DFT results

(001)-oriented orthorhombic CoWP surface in #62, 13.4 Å thick layer
functional: DFT (r2SCAN)
mean distance to the nearest neighbour: 2.237 Å
distance between the film's outermost nuclei: 12.15 Å
shortest distance between two atoms: 2.142 Å

(100)-oriented monoclinic Te₈S surface in #5, 3.7 Å thick layer
functional: DFT (PBEsol)
mean distance to the nearest neighbour: 2.674 Å
distance between the film's outermost nuclei: 1.904 Å
shortest distance between two atoms: 2.442 Å

wulfenite (PbMoO4) in I41/a, (001) surface, 6.0 Å film
functional: DFT (PBEsol)
mean distance to the nearest neighbour: 1.889 Å
distance between the film's outermost nuclei: 4.683 Å
shortest distance between two atoms: 1.730 Å

(100)-oriented tetragonal RbTlO surface in #129, 7.6 Å thick layer
functional: DFT (PBEsol)
mean distance to the nearest neighbour: 2.285 Å
distance between the film's outermost nuclei: 5.154 Å
shortest distance between two atoms: 2.054 Å